Computed values

formula & symmetry & case & functional & remark & result \\
\hline
Mo₂SeTe₃ & P3m1 & +1.6% strain applied along the [0001] axis & rev-vdW-DF2 & - & calculated minimum vertical band gap 0.855 eV \\
Bi₂RuFeO₆ & R3 & biaxial ε_∥ = +2.4%, (0001) plane & PBE & not the ground state & a-axis lattice constant 5.799 Å; c-axis lattice parameter 13.39 Å; density ρ 8.574 g/cm3; mean NN distance 2.102 Å; smallest first-neighbour distance of iron 2.000 Å; first-shell Fe bond distance (max.) 2.205 Å \\
Mn₂NiZn & P4/mmm & - & PBE & - & mean atomic volume 13.2 A^3/atom \\
Cu₂WS₂Se₂ & - & ultrathin sheet, biaxial strain ε_∥ = -1.6% & PBE & doubtful & E_vac − E_CBM 4.07 eV \\
Li₈Se₃O & Pm3̄m & lattice fixed to that of Li₈S₃O & r2SCAN & - & calculated minimum vertical band gap 3.058 eV \\
WMoO₆ & Pm & biaxial ε_∥ = +2%, (001) plane & GW (G0W0@PBE) & - & calculated band gap 3.11 eV \\
ZrNb₃C₄ & R3̄m & biaxial ε_∥ = +1%, (0001) plane & PBEsol & - & DOS within ~0.2 eV of E_F 0.332 states/eV per atom; energy difference ΔE with respect to the unstrained lattice 3.828 meV/atom; average in-plane stress (tensile positive) 5.598 GPa \\
Na₂PtH₄ & I4/mmm & biaxial ε_∥ = +3%, (100) plane & PBEsol & - & calculated minimum vertical band gap 2.014 eV \\
Nb4BPTe2 & P-3m1 & - & PET-OMat-S (machine-learned potential) & - & mean atomic volume 18.3 A^3/atom \\
Co₂NCl & P3m1 & - & r2SCAN & - & DOS within ~0.2 eV of E_F 0.639 states/eV per atom; average Fermi velocity 2.547 10⁵ m/s; DOS spin polarization near E_F 5.22 %; highest spin moment of any atom 1.917 μB \\
Zr3Se5S & - & sheet & revTPSS & - & electron effective mass m* 0.39 m_e \\
Ta₃Mn₃Sb₂ & Pmm2 & biaxial ε_∥ = -2.4%, (010) plane & PBE & - & magnetic moment per atom 0.67 μ_B/atom \\